| compound | symmetry | case | theory | remark | surface energy per unit area [J/m2] |
|---|---|---|---|---|---|
| SrZn<sub>2</sub>AlSi(100) slab | I4mm | 4.2 Å thick film | r²SCAN | - | 0.96 |
| InSb<sub>2</sub>Se(010) slab | P-1 | 7.0 Å thick film | r²SCAN | - | 0.05 |
| AuSb(001) slab | Pnma | 11.2 Å thick film | GGA-PBEsol | - | 0.52 |
| TaW<sub>3</sub>Mo<sub>4</sub>(010) slab | Immm | 4.5 Å thick film | HISS | doubtful: it includes the strain energy of another functional's geometry | 3.53 |
| Mg<sub>2</sub>Zn<sub>3</sub>SSe<sub>4</sub>(100) slab | Imm2 | 8.0 Å thick film | PET-OMat-S (machine-learned potential) | - | 0.36 |
| Mg<sub>4</sub>Pd<sub>5</sub>Cu(101) slab | P4/mmm | 12.3 Å thick film | GGA-PBEsol | - | 1.71 |
| YInSe<sub>3</sub>(100) slab | P2<sub>1</sub>/m | 7.0 Å thick film | MACE-MPA-0 (machine-learned potential) | - | 0.16 |
| Zr<sub>8</sub>Au(001) slab | I4/mmm | 4.2 Å thick film | HSEsol | doubtful: it includes the strain energy of another functional's geometry | 1.53 |